Compound, Case, Theory, Remark, Result
"amorphous mixed oxide of indium, gallium and zinc in the atomic proportions 1:4:1", "Ga atom (bonded to 4 O; 2.38 Å from the defect) at interstitial H (charge +1; as a hydroxyl; nearest metals Ga at 2.4 Å, Ga at 2.4 Å, Ga at 2.8 Å, Zn at 2.9 Å and Ga at 3.0 Å)", r²SCAN, such values missed their lab check; a learned potential made the glass, C_Q (e²qQ/h) of ⁷¹Ga -19.2 MHz; asymmetry parameter of the nuclear quadrupole interaction 0.70
"amorphous mixed oxide of indium, gallium and zinc in the atomic proportions 1:3:2", "Ga atom (bonded to 3 O and 1 H; to 4 O without the defect; 1.74 Å from the defect) at an O vacancy holding one H (charge +1; as H on metal; the missing O was bonded to 3 Ga; nearest metals Ga at 1.8 Å, Ga at 1.8 Å, Ga at 3.3 Å, Ga at 3.4 Å and Ga at 3.4 Å)", LAK on r2SCAN geometries, such values missed their lab check; a learned potential made the glass, C_Q (e²qQ/h) of ⁷¹Ga 24.2 MHz
amorphous Ga-Zn oxide (Ga:Zn = 5:1), "Ga atom (bonded to 6 O; to 5 O without the defect; 2.47 Å from the defect) at interstitial H (charge -1; as a hydroxyl; nearest metals Ga at 2.4 Å, Ga at 2.5 Å, Ga at 2.8 Å, Ga at 3.0 Å and Ga at 3.2 Å)", LAK on r2SCAN geometries, "such values missed their lab check; a learned potential made the glass; metals trap two of the electrons; includes a lasting rearrangement of the glass; the sign means little, as η is near 1", C_Q (e²qQ/h) of ⁷¹Ga -11.0 MHz
amorphous ternary oxide containing gallium and zinc in a mole ratio of 1 to 2, "Ga atom (bonded to 4 O; 2.44 Å from the defect) at an O vacancy with one H 2.1 Å away (charge +1; as H on metal; the missing O was bonded to 3 Ga; the metals nearest to the vacant site are Ga at 1.9 Å, Ga at 2.2 Å, Ga at 2.4 Å, Zn at 2.6 Å and Zn at 2.7 Å)", LAK on r2SCAN geometries, "such values missed their lab check; a learned potential made the glass; the sign means little, as η is near 1", C_Q (e²qQ/h) of ⁷¹Ga 27.2 MHz
"amorphous mixed oxide of indium, gallium and zinc in the atomic proportions 2:3:1", "Ga atom (neighbours O at 1.82, 1.83, 1.84 and 1.88 Å; nearest metal Ga at 3.04 Å; 2.37 Å from the defect) at interstitial H (charge +1; as a hydroxyl; nearest metals Ga at 2.4 Å, In at 2.5 Å, Ga at 2.5 Å, Ga at 2.8 Å and Ga at 3.0 Å)", HSE06 on r2SCAN geometries, such values missed their lab check; a learned potential made the glass; includes a lasting rearrangement of the glass, C_Q (e²qQ/h) of ⁷¹Ga 13.1 MHz; asymmetry parameter of the nuclear quadrupole interaction 0.49
amorphous In-Ga-Zn oxide (In:Ga:Zn = 3:2:1), "Ga atom (bonded to 4 O; 2.86 Å from the defect) at interstitial H (charge -1; as H on metal; nearest metals Ga at 1.7 Å, Ga at 1.9 Å, Ga at 2.8 Å, Ga at 2.9 Å and In at 3.3 Å)", r²SCAN, "such values missed their lab check; a learned potential made the glass; usually not the lowest form at this charge; the sign means little, as η is near 1", C_Q (e²qQ/h) of ⁷¹Ga -7.4 MHz; asymmetry parameter of the nuclear quadrupole interaction 0.90
amorphous ternary oxide containing indium and gallium in a mole ratio of 1 to 5, "Ga atom (bonded to 5 O at 1.89 to 1.98 Å), sample 4, generated by quenching, no defect introduced", r2SCAN with semicore states, such values missed their lab check; a learned potential made the glass, C_Q (e²qQ/h) of ⁷¹Ga 28.4 MHz
amorphous In-Ga oxide (In:Ga = 1:1), "Ga atom (bonded to 5 O and 1 H; to 5 O without the defect; 1.73 Å from the defect) at interstitial H (charge -1; as H on metal; nearest metals Ga at 1.5 Å, Ga at 1.7 Å, Ga at 2.9 Å, In at 3.0 Å and In at 3.3 Å)", r²SCAN, such values missed their lab check; a learned potential made the glass; usually not the lowest form at this charge, C_Q (e²qQ/h) of ⁷¹Ga -9.7 MHz; asymmetry parameter of the nuclear quadrupole interaction 0.54
amorphous ternary oxide containing indium and gallium in a mole ratio of 2 to 1, "Ga atom (bonded to 4 O at 1.82 to 1.91 Å), sample 8, generated by quenching, no defect introduced", r2SCAN with semicore states, such values missed their lab check; a learned potential made the glass, C_Q (e²qQ/h) of ⁷¹Ga 19.1 MHz
amorphous ternary oxide containing gallium and zinc in a mole ratio of 2 to 1, "Ga atom (neighbours O at 1.83, 1.87 and 1.91 Å; H at 1.65 Å; nearest metal Zn at 2.89 Å; 1.65 Å from the defect) at an O vacancy holding one H (charge -1; as H on metal; the missing O was bonded to 2 Ga and 1 Zn; nearest metals Ga at 1.4 Å, Zn at 1.8 Å, Ga at 2.2 Å, Ga at 3.1 Å and Ga at 3.2 Å)", HSE06 on r2SCAN geometries, such values missed their lab check; a learned potential made the glass; metals trap two of the electrons, C_Q (e²qQ/h) of ⁷¹Ga 26.6 MHz; asymmetry parameter of the nuclear quadrupole interaction 0.59
amorphous InGaZnO₄ (a-InGaZnO₄), "Ga atom (bonded to 4 O; 3.26 Å from the defect) at interstitial H (charge -1; as H on metal; nearest metals In at 1.8 Å, In at 2.2 Å, Zn at 2.4 Å, Ga at 3.1 Å and Ga at 3.3 Å)", r²SCAN, such values missed their lab check; a learned potential made the glass; usually not the lowest form at this charge; includes a lasting rearrangement of the glass, C_Q (e²qQ/h) of ⁷¹Ga 16.7 MHz; asymmetry parameter of the nuclear quadrupole interaction 0.86
amorphous ternary oxide containing gallium and zinc in a mole ratio of 1 to 1, "Ga atom (bonded to 4 O; 2.98 Å from the defect) at an O vacancy (charge 0; the missing O was bonded to 2 Ga and 1 Zn; nearest metals Zn at 1.4 Å, Ga at 1.7 Å, Ga at 3.0 Å, Ga at 3.1 Å and Ga at 3.4 Å)", LAK on r2SCAN geometries, "such values missed their lab check; a learned potential made the glass; the sign means little, as η is near 1", C_Q (e²qQ/h) of ⁷¹Ga 14.2 MHz
amorphous ternary oxide containing indium and gallium in a mole ratio of 1 to 2, "Ga atom (neighbours O at 1.84, 1.92, 1.96 and 2.21 Å; H at 1.58 Å; nearest metal Ga at 3.14 Å; 1.58 Å from the defect) at an O vacancy holding two H (charge 0; as two H on metals; the missing O was bonded to 2 In and 1 Ga; nearest metals Ga at 1.9 Å, Ga at 2.7 Å, In at 2.9 Å, Ga at 3.2 Å and In at 3.3 Å)", LAK on r2SCAN geometries, such values missed their lab check; a learned potential made the glass, C_Q (e²qQ/h) of ⁷¹Ga -25.6 MHz; asymmetry parameter of the nuclear quadrupole interaction 0.36
"amorphous mixed oxide of indium, gallium and zinc in the atomic proportions 2:1:2", "Ga atom (bonded to 5 O; 3.66 Å from the defect) at an O vacancy (charge +2; the missing O was bonded to 2 In and 1 Zn; nearest metals In at 2.3 Å, Zn at 2.6 Å, Zn at 2.8 Å, In at 2.9 Å and Zn at 3.2 Å)", r²SCAN, such values missed their lab check; a learned potential made the glass, C_Q (e²qQ/h) of ⁷¹Ga -22.3 MHz; asymmetry parameter of the nuclear quadrupole interaction 0.78
amorphous Ga₂O₃ (a-Ga₂O₃), "Ga atom (bonded to 4 O at 1.78 to 1.94 Å), sample 5, generated by quenching, no defect introduced", LAK on r2SCAN geometries, "such values missed their lab check; a learned potential made the glass; the sign means little, as η is near 1", C_Q (e²qQ/h) of ⁷¹Ga 27.1 MHz
"amorphous mixed oxide of indium, gallium and zinc in the atomic proportions 1:1:2", "Ga atom (bonded to 4 O; 3.32 Å from the defect) at an O vacancy (charge +2; the missing O was bonded to 2 In and 2 Zn; nearest metals Zn at 1.8 Å, In at 2.3 Å, In at 2.3 Å, Zn at 2.8 Å and Ga at 3.3 Å)", LAK on r2SCAN geometries, such values missed their lab check; a learned potential made the glass, C_Q (e²qQ/h) of ⁷¹Ga -15.9 MHz
"amorphous mixed oxide of indium, gallium and zinc in the atomic proportions 1:1:4", "Ga atom (bonded to 4 O at 1.81 to 1.89 Å) (the lower in coupling of 2 such), sample 5, generated by quenching, no defect introduced", r2SCAN with semicore states, such values missed their lab check; a learned potential made the glass, C_Q (e²qQ/h) of ⁷¹Ga -14.0 MHz
"amorphous mixed oxide of indium, gallium and zinc in the atomic proportions 1:2:1", "Ga atom (bonded to 6 O; to 5 O without the defect; 3.85 Å from the defect) at interstitial H (charge -1; as H on metal; nearest metals Ga at 1.6 Å, Zn at 2.1 Å, In at 2.8 Å, Zn at 3.0 Å and Zn at 3.2 Å)", r²SCAN, such values missed their lab check; a learned potential made the glass; usually not the lowest form at this charge, C_Q (e²qQ/h) of ⁷¹Ga -12.0 MHz; asymmetry parameter of the nuclear quadrupole interaction 0.68